rev-vdW-DF2 predicts that the elementary step MoOCl4(ads) + H(ads) → MoOCl3(ads) + HCl(ads) on tetragonal MoSi2(112) (Si termination) precovered with 7.3 H nm⁻² (1.24 nm² of surface per periodic cell) (remark: the surface itself rearranges; the layer rearranges into a higher form than its reference, and a lower one may exist; the barrier may be too low, as DFT didn't follow the whole path; DFT didn't follow the whole path; further bonds break past the saddle) has a r(Mo···Cl) of the scissile bond in the transition structure of 3.31 Å, a length of the forming Cl-H bond in the transition state of 1.34 Å, a transition-state imaginary-mode wavenumber with immobile slab atoms, sign dropped of 62 cm-1, a net charge on the adsorbate at the saddle point (Bader partitioning) of -1.37 e and a ZPE correction to the forward barrier of -0.03 eV.